{"compound": "SiMe3(NMe2) adsorbed on bare α-Al2O3(1-102)", "system": "coverage 0.82 per nm², intact", "method": "r²SCAN+rVV10", "remark": "not checked against measurements", "energy of adsorption, negative when adsorption is favorable [eV]": -1.79}
{"compound": "otherwise H-passivated (110) surface of Si", "system": "band of the rock of GeH3 bonded to Ge (mixed with the motion of the slab's own bonds; one mode per cell) at the reacting site after the step Ge2H6(g) → Ge2H5* + H* (at two bonded surface atoms (bare Si and bare Si)), 1.3 nm² per periodic cell", "method": "rev-vdW-DF2", "remark": "not checked against measurements; the product may have lower forms", "infrared band strength per cell for out-of-plane polarisation [km/mol]": 10}
{"compound": "Ti", "space_group": "P63/mmc, no. 194", "system": "Fe at an interstitial site", "method": "RPBE on r²SCAN geometries", "remark": "not checked against measurements", "dissolution energy of Fe, referenced to bulk Fe [eV]": 1.18}
{"compound": "amorphous Ga-Zn oxide (Ga:Zn = 1:2)", "system": "O atom (neighbours Ga at 1.84 Å (which has 4 O), Zn at 1.89 Å (4 O), Zn at 1.92 Å (4 O); H at 2.26 Å; 2.26 Å from the defect) at interstitial H (charge -1; as H on metal; nearest metals Ga at 1.5 Å, Ga at 2.6 Å, Zn at 2.9 Å, Zn at 3.0 Å and Ga at 3.1 Å)", "method": "r²SCAN", "remark": "such values missed their lab check; a learned potential made the glass; usually not the lowest form at this charge; includes a lasting rearrangement of the glass", "nuclear quadrupole coupling constant C_Q of ¹⁷O [MHz]": 5.46, "ηQ": 0.47}
{"compound": "amorphous indium zinc oxide with an atomic In:Zn ratio of 2:1", "system": "O atom (of those within 4 Å) whose 1s level changes most at interstitial H (charge -1)", "method": "LAK ΔSCF on r²SCAN geometries", "remark": "not checked against measurements; a learned potential made the glass; without the cell's charged background, about 0.2 eV higher per unit of positive charge; some sites may ionize in a larger cell; some sites aren't minima in HSE06; some sites include a lasting rearrangement of the glass; most sites probably have a lower form", "mean O 1s binding energy of 33 sites minus that of all O atoms in the defect-free film [eV]": -0.33, "O 1s core-level shift (CLS) from the mean O 1s BE of the defect-free film, minimum across 33 sites [eV]": -1.11, "O 1s chemical shift with respect to the average O 1s binding energy in the defect-free film, highest of 33 sites [eV]": 0.41, "chemical shift of the O 1s binding energy with respect to its average in the defect-free film, averaged over the 4 O atoms bound to 2 In and 1 Zn [eV]": -0.52, "chemical shift of the O 1s binding energy with respect to its average in the defect-free film, averaged over the 4 O atoms bound to 2 In and 2 Zn [eV]": -0.20, "mean O 1s core-level binding-energy shift over the 6 sites bonded to 3 In (relative to the O mean in the defect-free film) [eV]": -0.63}
{"compound": "bare (111)-oriented platinum surface", "system": "O atom (bonded to H and C) of intact adsorbed HCOOH, coverage 0.94 × 10¹⁴ cm⁻²", "method": "PBEsol ΔSCF on r²SCAN+rVV10 geometries", "O 1s binding energy (referenced to the Fermi level, calibrated to one measured line) [eV]": 532.97}
{"compound": "amorphous In-Ga oxide (In:Ga = 1:2)", "system": "H atom (neighbours Ga at 1.55 Å (which has 3 O); nearest O at 2.48 and 2.69 Å) at an O vacancy holding two H (charge 0; as two H on metals; the missing O was bonded to 3 Ga; nearest metals Ga at 1.9 Å, Ga at 2.3 Å, Ga at 2.7 Å, Ga at 3.0 Å and Ga at 3.3 Å)", "method": "HSE06 on r²SCAN geometries", "remark": "such values missed their lab check, which had only other elements; a learned potential made the glass; includes a lasting rearrangement of the glass", "quadrupolar coupling C_Q(²H) [MHz]": 0.080, "ηQ": 0.06}
{"compound": "beta-Ga2O3", "space_group": "C2/m", "system": "N on O's site next to interstitial Li, charge 0, on the O site with 4 Ga at 1.87 to 2.07 Å, atom: Ga with 5 O at 1.89 to 2.20 Å, 1 N at 1.91 Å and 1 Li at 2.30 Å, 1.9 Å from the defect", "method": "HSE06 ΔSCF on r²SCAN geometries", "remark": "such values missed their lab check, which had only other elements", "Ga 2p XPS chemical shift vs. the equivalent site in the defect-free crystal [eV]": -0.17, "Ga 2p XPS chemical shift vs. the mean of all gallium sites in the defect-free crystal [eV]": -0.21}
{"compound": "cassiterite (SnO2)", "system": "Br diffusing interstitially, path: the lowest for long-range travel along one line, charge +1", "method": "HSE06", "remark": "not checked against measurements", "migration barrier [eV]": 0.51}
{"compound": "gaseous BF", "system": "name: boron monofluoride", "method": "G0W0@ωB97X-D3(BJ)//ωB97X-D3(BJ)", "remark": "not checked against measurements", "BE of occupied level 3 (levels counted from the highest, degeneracies grouped) [eV]": 21.4, "BE of occupied level 4 (levels counted from the highest, degeneracies grouped) [eV]": 40.4}
{"compound": "C diffusion along the coincidence interface of Cu(111) with two sheets of graphene", "system": "graphene strained by -1.5% and -1.5% to fit a 12:13 surface-cell match at 16.1° rotation", "method": "rev-vdW-DF2", "remark": "the same calculation in r2SCAN missed its lab check; an idealized interface", "segregation energy from the energetically most favorable site in bulk copper (negative if exothermic) [eV]": -0.19}
{"compound": "alpha-quartz GeO2", "space_group": "P3121", "system": "Al on Ge's site next to Y on Ge's site, charge -1, spin 1/2, about C1 symmetry, nucleus: Ge with 4 O at 1.72 to 1.75 Å, 3.09 Å from the atom with the most spin", "method": "PBEsol on HSE06 geometries", "germanium-73 quadrupole coupling constant (QCC) [MHz]": 21.1, "N↑ − N↓ in the atom's Voronoi cell [electrons]": -0.001}
{"compound": "gas-phase dissociative ionization e⁻ + RhCp(CO)(thf) → RhCp(thf)⁺ + CO + 2 e⁻", "system": "thf: tetrahydrofuran", "method": "B2GP-PLYP-D3(BJ)//ωB97X-D3(BJ)", "remark": "not checked against measurements", "thermodynamic threshold (T = 0 K) [eV]": 7.91}
{"compound": "Ru(0001), with a full layer of H in fcc hollows", "system": "C atom (in a molecule with no bond to the surface; bonded to H and 2 C; one of 4 alike) of intact adsorbed benzotriazole, coverage 0.99 per nm²", "method": "PBEsol ΔSCF on r²SCAN+rVV10 geometries", "remark": "not checked against measurements; a charge-transfer final state, so the main line may lie higher", "core-level C 1s binding-energy shift (relative to C bonded to H and 2 C in gaseous benzotriazole, a mean over 4 such atoms, after adding the adsorbate-free surface's work function) [eV]": -1.43}
{"compound": "Al7 Ga1 N8", "space_group": "Cm, no. 8", "system": "Ca-for-Al substitution, ordered alloy, Wyckoff position 2a, coordinated by 4 N at an average distance of 1.90 Å", "method": "DD-RSH-CAM", "remark": "a lower state may be missing; this method missed its lab check on levels", "emission linewidth at 300 K for electron capture by the 0 charge state [eV]": 0.62}
{"compound": "amorphous Hf0.5Zr0.5O2 on amorphous SiO2", "system": "Hf atom (bonded to 5 O at 1.96 to 2.32 Å and 1 Zr at 3.63 Å; 2.1 Å from the defect's centre; 0.9 Å into the amorphous Hf0.5Zr0.5O2 from the interface) at an O vacancy (charge 0; 2.7 Å into the amorphous Hf0.5Zr0.5O2 from the interface) in a stack", "method": "PBEsol ΔSCF on HSE06 geometries", "remark": "atoms' shifts narrowly missed their lab check; one small model of the interface; the frozen core made Hf's shifts 21% too large in test molecules", "Hf 4f binding energy shift relative to the average inside the defect-free amorphous Hf0.5Zr0.5O2 [eV]": -0.70, "Hf 4f core-level shift in the initial-state approximation, relative to the average for atoms inside the amorphous Hf0.5Zr0.5O2 in the absence of the defect [eV]": -0.43, "Hf 4f CLS, screening part (ref. mean line inside defect-free a-Hf0.5Zr0.5O2) [eV]": -0.27}
{"compound": "one carbon atom introduced into the amorphous Ru72B28 structure", "system": "single amorphous cell, rate-limiting saddle of the minimum-barrier percolation path, nearby Ru at 1.87, 1.91, 1.96 and 2.22 Å, without ZPE correction", "method": "r²SCAN", "remark": "not checked against measurements; a most stable site has a host atom moved to another place, and a lower one may have been missed; for H in metallic glasses such barriers are mostly above the measured ones; a learned potential made the glass", "Ea for diffusion [eV]": 1.51}
{"compound": "amorphous-phase GeS2", "system": "reaction S-S + HBr → S-Br + H-S of one molecule with one S-S bond, d(S–S) = 2.05 Å, site selected for a low-lying TS, attacked S (1 S + 1 Ge), leaving S (1 S + 1 Ge, at 101° to the bond)", "method": "PBE0-D3(BJ) on r²SCAN+rVV10 geometries", "remark": "barely checked against measurements; a learned potential made the glass; other bonds change too; probably about 0.2 eV too low, to judge by coupled cluster on molecules; the highest of 2 saddles", "transition-state energy relative to the gas-phase molecule and pristine glass [eV]": 0.75, "activation energy relative to the molecule's lowest-energy state next to the bond [eV]": 1.26}
{"compound": "amorphous indium gallium oxide with an atomic In:Ga ratio of 1:5", "system": "O atom (bonded to 4 Ga at 1.86 to 2.14 Å), defect-free, melt-quenched sample 8", "method": "HSE06 on r²SCAN geometries", "remark": "such values missed their lab check; a learned potential made the glass", "nuclear quadrupole coupling constant C_Q of ¹⁷O [MHz]": 2.66}
{"compound": "SiHCl3* → SiHCl2* + Cl* elementary reaction on Si-terminated Mo3Si ((110) facet) with an Cl precoverage of 8.9 per nm²", "system": "slab cell with a surface area of 1.35 nm²", "method": "r²SCAN+rVV10//rev-vdW-DF2", "remark": "the same calculation in rev-vdW-DF2 missed its lab check on clean surfaces' barriers; the saddle has no imaginary mode on a rigid slab; the surface itself rearranges; the layer rearranges into a higher form than its reference, and a lower one may exist; DFT didn't follow the whole path; the saddle is mainly another motion than the bond's breaking", "intrinsic activation energy of the surface step, from the adsorbed reactant [eV]": 3.55, "transition-state energy relative to the gas-phase reactant [eV]": 3.14}
{"compound": "amorphous InGaZnO4 with a low mass density of 5.24 g cm⁻³", "system": "O atom (neighbours In at 2.11 Å (which has 4 O), In at 2.14 Å (4 O), In at 2.20 Å (5 O), In at 2.32 Å (6 O); 3.58 Å from the defect) at an O vacancy with one H 4.1 Å away (charge 0; as H on metal; the missing O was bonded to 2 In and 1 Zn; the metals nearest to the vacant site are In at 1.8 Å, In at 1.9 Å, Zn at 2.2 Å, Zn at 2.5 Å and In at 3.5 Å)", "method": "r²SCAN", "remark": "not checked against measurements; a learned potential made the glass; this form is never the stable one in HSE06", "A_iso(¹⁷O) [MHz]": -38.8, "¹⁷O hyperfine coupling Axx (smallest-magnitude principal value) [MHz]": -30.7, "principal ¹⁷O hyperfine coupling constant of intermediate magnitude [MHz]": -30.8, "largest-magnitude ¹⁷O A-tensor principal component [MHz]": -55.0}
{"compound": "monoclinic HfO2", "system": "Sn-for-Hf substitution neighboring N at an interstitial site, charge +1, atom: N with 2 O at 1.46 to 1.52 Å and 2 Hf at 2.15 to 2.43 Å, part of the defect", "method": "r²SCAN", "QTAIM atomic charge of N in the ground state [e]": -0.16}
{"compound": "reaction Al(acac)Cl* → Al(acac)* + Cl* on Al/Cu-terminated θ-CuAl2(101)", "system": "acac: acetylacetonate", "method": "RPBE//rev-vdW-DF2", "remark": "the top lies below the separated reactants or products", "intrinsic activation energy of the surface step, from the adsorbed reactant [eV]": -0.17}
{"compound": "bare (111)-oriented copper surface", "system": "F atom (bonded to Si; one of 3 alike) of intact adsorbed SiF3, coverage 1.14 × 10¹⁴ cm⁻²", "method": "RPBE ΔSCF on r²SCAN+rVV10 geometries", "remark": "not checked against measurements", "ΔBE(F 1s) vs. F bonded to H in HF(g) (adsorbate-free surface work function Φ added) [eV]": -4.23}
{"compound": "SiO2(101) surface (α-cristobalite) bearing 4.9 OH/nm² as single silanols", "system": "reaction O-Ni(acac)* + H2O → O-Ni(OH)* + Hacac (co-reactant's ligand exchange; following O-H* + Ni(acac)2 → O-Ni(acac)* + Hacac; the grafted Ni is bonded to one O and one OH of the surface), in-plane supercell area 1.63 nm²", "method": "transition-state theory on HSE06-D3(BJ)//r²SCAN+rVV10", "remark": "r2SCAN+rVV10 missed its lab check on barriers; the products lie above the transition state; the saddle may be that of another motion", "log10 k_ads→TS (k in s⁻¹) at 300 °C": -2.7, "log10 k_ads→TS (k in s⁻¹) at 400 °C": -0.4}
{"compound": "reaction Sc(acac)3* → Sc(CH3C(O)CHC(CH2)O)(acac)2* + H* on Al/Sc-terminated Al3Sc(111) precovered with 15.3 Al per nm²", "system": "2.03 nm² cell, acac: acetylacetonate", "method": "r²SCAN+rVV10//rev-vdW-DF2", "remark": "the same calculation in rev-vdW-DF2 missed its lab check on clean surfaces' barriers; the surface itself rearranges; the layer rearranges into a higher form than its reference, and a lower one may exist; it binds differently on the clean surface", "transition-state energy relative to that on the clean surface, both referenced to the gas phase [eV]": 1.47}
{"compound": "beta-Si3N4", "system": "Hf-for-Si substitution neighboring O at an interstitial site, charge -1, spin 1/2, about C1 symmetry, nucleus: Si with 4 N at 1.70 to 1.74 Å, 2.98 Å from the atom with the most spin", "method": "HSE06", "remark": "this charge is never the stable one; the isotropic part lacks core polarization", "²⁹Si HFC Axx (principal value of smallest magnitude) [MHz]": 14.6, "²⁹Si A-tensor principal component of second-largest magnitude [MHz]": 16.7, "²⁹Si principal hyperfine coupling constant of largest magnitude [MHz]": 17.9}
{"compound": "gaseous GaBr2I", "system": "name: dibromoiodogallium", "method": "G0W0@ωB97X-D3(BJ)//ωB97X-D3(BJ)", "remark": "not checked against measurements", "BE of occupied level 2 (levels counted from the highest, degeneracies grouped) [eV]": 11.1, "BE of occupied level 3 (levels counted from the highest, degeneracies grouped) [eV]": 11.8, "BE of occupied level 4 (levels counted from the highest, degeneracies grouped) [eV]": 12.4, "BE of occupied level 5 (levels counted from the highest, degeneracies grouped) [eV]": 12.7, "BE of occupied level 6 (levels counted from the highest, degeneracies grouped) [eV]": 15.4, "BE of occupied level 7 (levels counted from the highest, degeneracies grouped) [eV]": 21.7}
{"compound": "amorphous HfO2 on amorphous InGaZn4O7", "system": "O atom (bonded to 1 H at 0.97 Å, 1 Zn at 1.96 Å and 1 Hf at 2.18 Å; bonded to the added H; 0.7 Å into the amorphous InGaZn4O7 from the interface) at an O vacancy with added 2 H (charge +4; 2.0 Å into the amorphous InGaZn4O7 from the interface) in a stack", "method": "r²SCAN ΔSCF on HSE06 geometries", "remark": "atoms' shifts narrowly missed their lab check; one small model of the interface; includes a wider rearrangement of the stack; the passivant doesn't stay bonded at the defect", "O 1s binding energy shift relative to the average inside the defect-free amorphous InGaZn4O7 [eV]": 1.62}
{"compound": "rutile TiO2", "space_group": "P42/mnm, no. 136", "system": "Mo-for-Ti substitution, net magnetization 0 μB (q = +2), 1 μB (q = +1)", "method": "DD-r²SCAN", "remark": "depends on the cell's size; such values missed their lab check", "photon energy of vertical emission on electron capture at charge +2, if radiative [eV]": 0.20, "vertical photoionization energy for electron emission from charge state +1 [eV]": 2.29}
{"compound": "solid C4N4S4Si (SMILES S=C=N[Si](N=C=S)(N=C=S)N=C=S)", "system": "crystal of discrete molecules packed in I41/a, 8 f.u. in the primitive cell", "method": "r²SCAN+rVV10//rev-vdW-DF2", "remark": "the same calculation in rev-vdW-DF2 missed its lab check on differences between like compounds; melting and decomposition are ignored; a very soft mode may overstate the entropy and pressure", "base-10 logarithm of the vapor pressure in Pa at 25 °C": -0.5, "base-10 logarithm of the vapor pressure in Pa at 75 °C": 2.2, "base-10 logarithm of the vapor pressure in Pa at 125 °C": 4.3, "sublimation temperature at 1 Torr vapor pressure [K]": 346}
{"compound": "As-substituted Si dangling-bond center (two C and one N back-bond neighbors) near the interface of nitrided SiO2 with the (11-20) face of 4H-SiC", "system": "0.7 Å into the 4H-SiC from interface 2", "method": "HISS", "remark": "one site in one model; one charge is only metastable; the same calculation in HSE06 missed its lab check", "thermodynamic transition level ε(0/-1) relative to the 4H-SiC valence band maximum [eV]": 4.46, "thermodynamic transition level ε(0/-2) relative to the 4H-SiC valence band maximum [eV]": 4.34, "thermodynamic transition level ε(-1/-2) relative to the 4H-SiC valence band maximum [eV]": 4.23}